DFT results

According to r²SCAN+rVV10, the reaction S-S + CH3OH → S-OCH3 + H-S of one molecule with one S-S bond in GeS2 with an amorphous structure (at one 2.06 Å bond picked for a low transition state, with the attacked S bonded to 1 S and 1 Ge, and the leaving S to 1 S and 1 Ge at an angle of 93° to the bond, in the product) (remark: a learned potential made the glass) has a Bader charge on the attacked S atom of 0.23 e, an AIM charge on the departing sulfur atom of -0.33 e, a Bader charge of the oxygen from the molecule of -1.08 e and a QTAIM charge of the transferred H atom of 0.02 e.